| Formula | Space group | System | Functional | Remark | Result |
|---|---|---|---|---|---|
| thermal ALD of TiSi2 on Si-terminated C49-TiSi2(021) (axes a < c < b) from Ti(N(CH3)2)2Cl2, then SiH4 | - | doses: 10 Pa for 2 s then 100 Pa for 10 s, with 5 s purges | a mean-field microkinetic model on r2SCAN+rVV10//rev-vdW-DF2 (worse than guessing on published processes) | this model missed its lab check; growth from the precursor alone may be false; the model has no sink for the precursor's carbon, so any that stays limits growth; some by-products' volatility is assumed; self-limited growth, with solid Si3N4 favoured; the precursor alone deposits more if its residues can form a compound; not yet steady | net Si growth per cycle (400 °C) 0.48 atoms/nm²; net Ti growth per cycle (400 °C) 0.24 atoms/nm² |
| the reaction CH3CH* → CH3C* + H* on Ir(100) | - | - | rev-vdW-DF2 | - | C-H distance in the transition state (breaking bond) 1.39 Å; magnitude of the transition state's imaginary frequency (rigid slab) 334 cm-1; net Bader charge on the adsorbate in the transition state -0.22 e; zero-point correction to the forward barrier -0.15 eV |
| bare Ta(110) substrate | - | ordered monolayer of the amine C18H39N (R-NH2 → RNH2*, R = octadecyl), Γ = 3.72 molecules nm⁻², 2/cell | optB88-vdW on rev-vdW-DF2 geometries | not checked against measurements; noisy by about 0.05 eV | work function of the uncoated surface 4.99 eV |
| alpha-quartz silica | #154 | Ga-on-Si substitution neighboring a Ge-on-Si substitution, charge +1, spin 1, about C1 symmetry, nucleus: Ga with 4 O at 1.73 to 1.95 Å, part of the defect, 1.95 Å from the atom with the most spin | HSE | the isotropic part lacks core polarization | isotropic ⁶⁹Ga hyperfine coupling a -71.3 MHz; axial ⁶⁹Ga hyperfine coupling b (A∥ = a + 2b) 1.19 MHz |
| (01-12)-oriented InF3 surface | - | ligand transfer F* + SiHCl(CH3)2 → H* + SiFCl(CH3)2, which hands H to a top In atom (originally bonded to 6 F), cell area 1.17 nm² | transition-state theory on rev-vdW-DF2//r2SCAN+rVV10 | r2SCAN+rVV10 missed its lab check on barriers; other bonds change too | log10 of the rate of crossing the barrier in s⁻¹ (from the gas at 1 Torr, per free site, 150 °C) 2.4; log10 of the rate of crossing the barrier in s⁻¹ (from the gas at 1 Torr, per free site, 250 °C) 2.0; log10 of the rate of crossing the barrier in s⁻¹ (from the gas at 1 Torr, per free site, 350 °C) 1.8 |
| carbon | #227 | Ni on a lattice site, charge -2, spin 1, about C3v symmetry, nucleus: C with 4 C at 1.52 to 1.55 Å, 3.97 Å from the atom with the most spin, mean of 3 alike | PBEsol on HSE06 geometries | - | isotropic ¹³C hyperfine coupling a 6.64 MHz; axial ¹³C hyperfine coupling b (A∥ = a + 2b) 0.86 MHz; net spin on the atom (in its Voronoi cell) 0.012 electrons |
| oxygen vacancy near the a-ZrO2/a-Al2O3 interface | - | in the amorphous ZrO2, 5.4 Å away from interface 1 | TASK | one site in one model; shallow levels aren't counted; a lower structure may be missing | stable charge with the Fermi level at the VBM of amorphous ZrO2 2 e; stable charge with the Fermi level at the CBM of amorphous ZrO2 0.00 e |
| H_i defect in amorphous Sn-Zn oxide, cation ratio Sn:Zn = 1:2 | - | realization no. 1 of the 154-atom cell | r2SCAN + transition-state theory | a learned potential made the glass; not checked against measurements | ratio of the proton's diffusivity to the deuteron's (at 100 °C) 1.8; ratio of the proton's diffusivity to the deuteron's (at 200 °C) 1.8; ratio of the proton's diffusivity to the deuteron's (at 300 °C) 1.7; ratio of the proton's diffusivity to the deuteron's (at 400 °C) 1.6 |